Compound  Symmetry  System  Theory  Remark  Result
As<sub>2</sub>SeS<sub>2</sub>  Pnma  -  r2SCAN  -  optical dielectric constant calculated with r2SCAN 6.57
PdTe2Cl6  P-1  -  perturbation theory for phonon-assisted absorption (PBEsol, moved to HSE06's band edges)  -  10 K absorption coefficient for phonon-assisted transitions at hν − E<sub>g</sub> = 0.2 eV 333.2 per cm; phonon-assisted absorption coefficient α just above E<sub>g</sub> 1540.5 per cm
(BF<sub>3</sub>)(CF<sub>4</sub>)<sub>2</sub>(SeF<sub>4</sub>)  P1  gap: G0W0  the Bethe-Salpeter equation (on r2SCAN's bands, from G0W0's gap)  -  computed lowest dipole-allowed excitonic transition energy (using the G_0W_0 gap) 5.87 eV
PtN2  Pa-3  (110) surface  r2SCAN  may be polar  surface energy 2.8 J m-2
Ba4YBi2TaO12  R3  -  the Bethe-Salpeter equation (on r2SCAN's bands)  -  lowest singlet exciton binding energy from the Bethe–Salpeter equation 0.395 eV; singlet–triplet exchange splitting of the lowest exciton 188.0 meV; lowest bright exciton oscillator strength for optimally polarised light 2.5 per nm³; first bright exciton's total oscillator strength 1.64 per nm³; splitting between the lowest singlet and the first non-dark singlet 0.000 meV; offset of the lowest optically bright exciton above S<sub>1</sub> 0.000 meV
β-aluminum titanate  Cmcm  -  HSE06  without LO-TO splitting  highest Γ-point phonon frequency 907 cm-1
TiNbTe<sub>4</sub>  P2/c  (100) facet  r2SCAN+D4  -  surface energy 0.1 J m-2
GaSiSb  P4<sub>1</sub>2<sub>1</sub>2  (111) facet  r2SCAN  may be polar  surface energy 0.8 J m-2
Cu<sub>4</sub>Pb<sub>3</sub>Ge  I4/mmm  -  r2SCAN  -  bulk modulus K 59 GPa
Ga<sub>3</sub>AsS<sub>3</sub>  R3m  -  r2SCAN+rVV10  -  bulk modulus K 60 GPa
CuNbW₂Te₆ (copper niobium tungsten telluride)  Cmc2₁, #36  temperature: 600, bands: hse06, carriers: holes, doping: 19  strained cells' stresses (r2SCAN)  -  P-wave modulus (AMSET input) 103 GPa
Rb<sub>2</sub>Pt<sub>3</sub>S<sub>4</sub>  Fmmm  -  HSE06  -  computed bandgap energy 2.4 eV